Calculated properties

## gas-phase dissociative electron attachment e⁻ + AsH2Me → AsH2 + CH3⁻
CCSD(T)//ωB97X-D3(BJ) results
remark: not checked against measurements
thermodynamic threshold (T = 0 K): 2.56 eV

## gas-phase dissociative ionization e⁻ + SiMeCl2 → SiMeCl + Cl⁺ + 2 e⁻
CCSD(T)//ωB97X-D3(BJ) results
remark: not checked against measurements
thermodynamic threshold (T = 0 K): 16.19 eV

## gas-phase dissociative electron attachment e⁻ + SbMe2(NCO) → SbMe(NCO)⁻ + CH3
ωB97M-V//ωB97X-D3(BJ) results
remark: not checked against measurements
thermodynamic threshold (T = 0 K): 1.01 eV

## SiBrI2⁻ formation by electron attachment to gas-phase SiFBrI2 with loss of a neutral fluorine atom
B2GP-PLYP-D3(BJ)//ωB97X-D3(BJ) results
remark: not checked against measurements
thermodynamic threshold (T = 0 K): 3.01 eV